Computed values

According to r²SCAN, Sr2In7 [P-3m1] has a D(E_F) of 0.43 per eV per atom. According to r²SCAN, In2Pt3Pd3 [Pmmm, no. 47] has a D(E_F) of 0.76 per eV per atom. At the r²SCAN level, Rh3Sc [P63/mmc, no. 194] shows a D(E_F) of 0.61 per eV per atom. At the r²SCAN+rVV10 level, BaSrAs4 [Pm] shows a D(E_F) of 0.065 per eV per atom. According to r²SCAN, Ga4RuCo2 [I4/mmm, no. 139] has a D(E_F) of 0.25 per eV per atom. At the r²SCAN level, Ir4Rh2RuCo [P2/m, no. 10] shows a D(E_F) of 1.02 per eV per atom. At the r²SCAN level, TiV5W6 [Immm] shows a D(E_F) of 0.95 per eV per atom. At the r²SCAN+rVV10 level, tetradymite-type Hf2PTe2 shows a D(E_F) of 0.29 per eV per atom. At the r²SCAN level, La2Sc2Ge2O [I4/mmm] shows a D(E_F) of 0.40 per eV per atom. According to r²SCAN, Zn2RhBa [R-3m, no. 166] has a D(E_F) of 0.47 per eV per atom. At the r²SCAN level, Cu3CaRb2F12 [C2/m, no. 12] shows a D(E_F) of 0.22 per eV per atom. At the r²SCAN level, Ti2Sb [Pnma, no. 62] shows a D(E_F) of 0.74 per eV per atom. At the r²SCAN level, GaCrRu2 [P4/mmm, no. 123] shows a D(E_F) of 0.44 per eV per atom. According to r²SCAN, Cu6ScY2 [P6/mmm, no. 191] has a D(E_F) of 0.61 per eV per atom. According to r²SCAN, NiSc6P2 [P-62m, no. 189] has a D(E_F) of 0.60 per eV per atom. At the r²SCAN level, MgRh3S6O24 [R3, no. 146] shows a D(E_F) of 0.30 per eV per atom. According to r²SCAN, Sc2PdPt2Zn [Ibam] has a D(E_F) of 0.46 per eV per atom. According to r²SCAN, CuNi6Nb [P-6m2, no. 187] has a D(E_F) of 0.64 per eV per atom. At the r²SCAN level, Mn7C3 [Pnma, no. 62] shows a D(E_F) of 0.51 per eV per atom. At the r²SCAN level, SnAg3Mg2 [P2/m, no. 10] shows a D(E_F) of 0.23 per eV per atom. According to r²SCAN, Y2MgS3 [I4/mmm] has a D(E_F) of 0.25 per eV per atom. At the r²SCAN level, Nb5GaGe2 [I4/mcm] shows a D(E_F) of 0.27 per eV per atom. At the r²SCAN level, WBiY2O8 [Cmmm, no. 65] shows a D(E_F) of 0.15 per eV per atom. According to r²SCAN, MoNiB2 [P21/m] has a D(E_F) of 0.25 per eV per atom.